Computed values

crystal & space group & system & functional & remark & result \\
\hline
BaIrRhO$_{6}$ & #149 & neutral native oxygen interstitial, 27-site supercell, all Δμ = 0 relative to the elemental phases & TM & doubtful: it includes the strain energy of another functional's geometry & formation energy E$_{f}$ 0.72 eV \\
BaScAuS$_{3}$ & #11 & - & MACE-MPA-0 (machine-learned potential) & - & ΔE$_{f}$ -1.48 eV/atom \\
Ti$_{3}$Ru$_{2}$ & #123 & (110)-oriented surface, 8.6 Å thick film & vdW-DF2 & - & E$_{vac}$ − E$_{F}$ 4.62 eV \\
Pu2Ni2In & P4/mbm & (100) surface, 10.6 Å film & HSEsol & not the ground state & E$_{vac}$ − E$_{F}$ 3.02 eV \\
Rb$_{2}$AgAuH$_{6}$ & #139 & neutral vacancy on the rubidium sublattice, supercell of 40 atoms & r2SCAN+D3(BJ) & - & computed maximum bandgap in the neighbourhood of the Fermi energy 2.093 eV; computed highest occupied to lowest unoccupied eigenvalue gap 0.000 eV \\
Ni$_{3}$Cu$_{3}$Sn$_{2}$ & #47 & - & r2SCAN+rVV10 & - & density of states within about 0.4 eV of the Fermi energy 0.485 states/eV per atom \\
LaSeO$_{3}$F & #11 & (001)-oriented surface, 6.7 Å thick film & DFT-HSE06 & - & ionisation energy 6.67 eV \\
Sc5Zn4Al & P4/mmm & (101) surface, 13.0 Å film & DFT-r2SCAN & - & density of states within about 0.2 eV of the Fermi energy 0.807 states/eV per atom \\
TaV$_{4}$Ga$_{3}$ & #71 & (010)-oriented surface, 10.3 Å thick film & DFT-PBEsol & - & E$_{vac}$ − E$_{F}$ 4.99 eV \\
Na3Fe3Se6H2O22 & P1 & close pair & LDA+U & doubtful & computed maximum bandgap in the neighbourhood of the Fermi energy 0.781 eV \\
Cd$_{2}$Zn$_{5}$Te$_{7}$ & #160 & neutral vacancy on the cadmium sublattice (site 1 of 2), 42-site supercell, all Δμ = 0 relative to the elemental phases & OFR2 & doubtful: it includes the strain energy of another functional's geometry & formation energy E$_{f}$ 2.39 eV \\
TiMoSe$_{2}$Te$_{2}$ & #12 & - & r2SCAN+D3(BJ) & - & calculated density 6.492 g/cc; average distance from each atom to its closest neighbor 2.597 Å; a-axis length 27.41 Å; cell length b 3.484 Å; lattice parameter c 6.122 Å; conventional unit cell angle β 102.9 deg \\
SrLaAuGe & #216 & (110)-oriented surface, 10.6 Å thick film & DFT-HSE06 & doubtful: it includes the strain energy of another functional's geometry & surface formation energy 0.66 J m⁻² \\
MgAl$_{2}$Se$_{4}$ & #166 & - & HSE03+SOC & - & CBM effective mass 0.20 m0 \\
V$_{3}$Al$_{2}$C & #213 & - & optB86b-vdW & - & density of states within about 0.4 eV of the Fermi energy 0.544 states/eV per atom \\
SrTaF$_{7}$ & #11 & (010)-oriented surface, 7.2 Å thick film & MS-PBEl & doubtful: it includes the strain energy of another functional's geometry & surface formation energy 0.14 J m⁻² \\
Sr$_{4}$RhAg$_{2}$ & - & slab model of the (110) surface, thickness t ≈ 13 Å (ordered-cell indices), Ba substitution at the outermost Sr sites & DFT-r2SCAN & - & E$_{vac}$ − E$_{F}$ 2.28 eV \\
Cd3HgZn3S7 & R3m & neutral Zn vacancy (site 1 of 3), 42-atom cell & r2SCAN+D3(BJ) & doubtful: the moment doesn't fit the electron count, so bands are partly filled on this k-mesh & computed maximum bandgap in the neighbourhood of the Fermi energy 1.026 eV; computed highest occupied to lowest unoccupied eigenvalue gap 0.000 eV \\
YScAgIn & #216 & neutral vacancy on the silver sublattice, 32-site supercell, all Δμ = 0 relative to the elemental phases & PET-OMAD-S (machine-learned potential) & - & formation energy E$_{f}$ 1.18 eV \\
MnFePt2Ni8 & C2/m & - & r2SCAN+rVV10 & - & net magnetic moment μ 1.13 μB/atom \\
SnGeSb$_{4}$Te$_{8}$ & #6 & neutral vacancy on the tellurium sublattice (site 2 of 8), supercell of 28 atoms & HSE06+D3(BJ) & - & computed highest occupied to lowest unoccupied eigenvalue gap 0.198 eV \\
Y2PtSi3 & P6/mmm & Ge substituting for Si, 1 in 12 & DFT-PBEsol & - & ΔE$_{sub}$ 0.29 eV \\
Cu$_{2}$HgSnS$_{2}$Te$_{2}$ & #5 & - & DFT-HSE06 & doubtful: the average over energy may be far from the value at the Fermi level itself, and can even change the other way & density of states within about 0.4 eV of the Fermi energy 0.026 states/eV per atom \\
cesium hexabromouranate(IV) & Fm-3m & (111) slab, t_film = 19.1 Å & DFT-PBEsol & doubtful: the run may have ended in a false, metastable or unconverged electronic or spin state & density of states within about 0.2 eV of the Fermi energy 1.254 states/eV per atom; highest spin moment of any atom 2.069 μB \\
HfTiSi & #157 & neutral vacancy on the hafnium sublattice, 27-site supercell, all Δμ = 0 relative to the elemental phases & PET-MAD-S 1.6 (machine-learned potential) & - & formation energy E$_{f}$ 3.95 eV \\
NbVO$_{5}$ & #62 & bromine-for-oxygen substitution (site 3 of 4), 1 out of 20 & r2SCAN+rVV10 & - & ΔE$_{sub}$ 2.59 eV \\
Ba5Sr2Ca5 & C2/m & Sc substituting for Sr, 1 in 6 & DFT-r2SCAN & - & ΔE$_{sub}$ 1.14 eV \\
Zr6Si2O15F & P1 & middle pair & HSE03 & doubtful: it includes the strain energy of another functional's geometry & pair interaction energy (negative = attractive) -0.170 eV \\
CuNiO2 & P63/mmc & - & DFT-HSE06 & - & highest spin moment of any atom 1.341 μB \\
SnGe4C2Si & I-4 & - & DFT-r2SCAN & - & CBM effective mass 0.14 m0 \\
TiIr$_{2}$ & #65 & (010)-oriented surface, 11.8 Å thick film & DFT (LDA) & - & E$_{vac}$ − E$_{F}$ 5.24 eV \\
TaCu5 & P4/mmm & (101) surface, 7.8 Å film & DFT-HSE06 & doubtful: it includes the strain energy of another functional's geometry & surface formation energy 1.79 J m⁻² \\